When a neutral Al-on-Pd antisite defect (Al_Pd) (12-fold site) in PtPd₂Al (Fmmm) (supercell size: 32 atoms) is calculated with DFT-PBEsol, the density of electronic states g(E) within roughly 0.4 eV on either side of the Fermi level is 0.469 states/eV per atom.
We ran DFT (LDA) on Ca at the Mg position (Ca_Mg) in Ba₅Mg₄Au₄ (P1̄) (1 of 8 replaced) and found that its density of electronic states g(E) within roughly 0.4 eV on either side of the Fermi level is 0.744 states/eV per atom.
We ran DFT (LDA) on Sb substituting for Ti (site 3 of 3) in Ti5Al2C3 (R-3m) (1 in 20) and found that its density of electronic states g(E) within roughly 0.4 eV on either side of the Fermi level is 0.384 states/eV per atom.
When TaSi₂ (P3₂12) is calculated with r2SCAN+rVV10, the density of electronic states g(E) within roughly 0.4 eV on either side of the Fermi level is 0.284 states/eV per atom.